rev-vdW-DF2 predicts that Rh(acac)(CO)$_{2}$* → Rh(acac)(CO)* + CO* on Rh(211) with 5.6 Al per nm² preadsorbed (1.78 nm² cell, acac: acetylacetonate) (remark: this method missed its lab check on clean surfaces' barriers) has an apparent activation barrier, referenced to the gas-phase reactant of -5.31 eV.
harmonic transition-state theory on optB88-vdW//rev-vdW-DF2 gives O$_{3}$* → O$_{2}$* + O* on acac-precovered Ir(111) (1.9 acac/nm²) (1.61 nm² cell, acac: acetylacetonate) (remark: the same calculation in rev-vdW-DF2 missed its lab check on clean surfaces' barriers; no saddle was found on the path) a log10 of the reactive sticking coefficient at 300 °C, neglecting site blocking by the layer of 0.0.